Calculated properties

## MnNi2Pt3 [P-3m1]
r2SCAN results
calculated band gap: 0.00 eV

## Ni₆OsZn [Fm3̄m]
r2SCAN results
energy of formation: 0.00 eV/atom